single Cu adatom on a pseudomorphic Cu monolayer on Ru(0001); r2SCAN+rVV10 (remark: the added element's arrangement is assumed); d<sub>min</sub>(adatom–Cu) at the saddle point of the lowest-energy hopping path: 2.29 Å; transition-state height above the clean surface's topmost atom, for the lowest-barrier hop: 1.69 Å; Bader partial charge at the lowest-barrier hop's transition state: -0.03 e; Hirshfeld spin moment (absolute value) of the diffusing adatom at the top of the lowest hopping barrier: 0.00 μB